DFT results

Within ωB97M-V/SMD//B3LYP-D4 with no outer waters, [Sn(C6H5N3)(OH)(H2O)2]+ (solvent: water) (distorted seesaw, singlet, ligand bound by 1 ring N, protonated at ring N; ligand, in any protonation state: benzotriazole) is found to have a Sn–N(ring) WBI of 0.32, a Wiberg bond order of the Sn–hydroxide bond of 0.68, a lowest Sn–O(H2O) WBI of 0.21 and a max Wiberg BO for Sn–aqua bonds of 0.26.